GGA-PBE gives the (001) surface of rock-salt HfC in Fm-3m (4.7 Å film) (remark: doubtful) a workfunction of 3.05 eV. When HfC (Fm-3m) is measured, the work function is 3.47 eV (298 K).
GGA-PBEsol gives the (110) face of orthorhombic Al1 Co2 Pt1 in Pmmm (thickness t = 8.5 Å) a workfunction of 4.97 eV.
DFT-LDA predicts that the (110) face of Heusler Ni2MnSn in Fm-3m (thickness t = 6.4 Å) has a workfunction of 4.61 eV.
revPBE predicts that a (010) slab of Mo1 Nb1 W1 (~9 Å thick, indexed on the ordered crystal's axes) has a workfunction of 4.12 eV.
r²SCAN predicts that the (100) surface of Ni4As3Bi in Imm2 (5.5 Å film) has a workfunction of 4.61 eV.
r2SCAN+rVV10 predicts that a nanosheet of tetragonal I2 La1 in I4/mmm (3-layer) has a workfunction of 3.91 eV.
r²SCAN gives the (11-20) face of rhombohedral C1 Hf2 N1 in R-3m (thickness t = 4.8 Å) a workfunction of 3.42 eV.
GGA-PBEsol gives the (10-10) face of hcp Tc (thickness t = 9.4 Å) a workfunction of 4.55 eV. In the lab, Tc (P63/mmc) shows a work function of 4.58 eV (polycrystal).
r²SCAN predicts that the (110) face of tetragonal Au1 Cu1 Ti2 in P4mm (thickness t = 9.0 Å) has a workfunction of 4.50 eV.
DFT-LDA gives a (010) slab of N2 Nb1 Ta1 (thickness ≈ 12 Å, indices referred to the ordered cell, C substituted for the outermost N) a workfunction of 4.87 eV.
r2SCAN+rVV10 gives the (110) face of C1b MnPtSb (thickness t = 6.6 Å) a workfunction of 4.70 eV.
GGA-PBE gives the (11-20) face of rhombohedral Cr1 Na1 Se2 in R-3m (thickness t = 5.6 Å) a workfunction of 4.03 eV.
GGA-PBEsol gives the (10-10) face of NiAs-type SnCu (thickness t = 10.7 Å) a workfunction of 4.39 eV.
GGA-PBE gives the (100) face of tetragonal Ca1 Fe1 Mn1 P2 in I-4m2 (thickness t = 7.6 Å) (remark: doubtful) a workfunction of 3.66 eV.
r2SCAN+D3(BJ) predicts that a nanosheet of trigonal Cd1 S3 Si1 in P3m1 (2-layer) (remark: doubtful) has a workfunction of 4.95 eV.
GGA-PBEsol predicts that the (11-20) face of trigonal Al3 Ni1 Pt1 in P3m1 (thickness t = 8.2 Å) has a workfunction of 4.76 eV.
GGA-PBEsol predicts that the (010) face of orthorhombic Al1 Si3 Ti2 in Amm2 (thickness t = 5.4 Å) has a workfunction of 4.43 eV.
GGA-PBE predicts that the (11-20) face of hexagonal Al2 Ba1 P2 in P6_3/mmc (thickness t = 6.0 Å) has a workfunction of 3.30 eV.
GGA-PBE predicts that the (11-20) face of hexagonal Hf1 N2 W1 in P-6m2 (thickness t = 7.4 Å) has a workfunction of 4.22 eV.
GGA-PBE predicts that the (101) face of tetragonal Ba1 Ni2 P2 in I4/mmm (thickness t = 7.5 Å) has a workfunction of 4.03 eV.
rev-vdW-DF2 gives the (110) surface of TiNbGe2Si2 in F222 (4.2 Å film) a workfunction of 4.72 eV.
rev-vdW-DF2 predicts that a nanosheet of hexagonal Nb1 Se1 Te1 in P6_3mc (3-layer) (remark: doubtful) has a workfunction of 5.26 eV.
GGA-PBE predicts that a nanosheet of Pd1 S3 Se3 Ta2 (remark: doubtful) has a workfunction of 5.32 eV.
r²SCAN gives the (010) face of orthorhombic Ge1 Pd1 Pt1 Si1 in Pmc2_1 (thickness t = 12.2 Å) a workfunction of 4.28 eV.